Formula, Symmetry, Case, Functional, Density of electronic states g(E) within roughly 0.2 eV on either side of the Fermi level [states/eV per atom], Average Fermi velocity [10⁵ m/s], Total energy per atom referenced to zero strain [meV/atom], Shear stress τ [GPa]
TiNbMoAl intermetallic, "P4mm, #99", +1.8% shear strain between [001] and [110], TM, 0.508, 2.832, 1.463, 1.522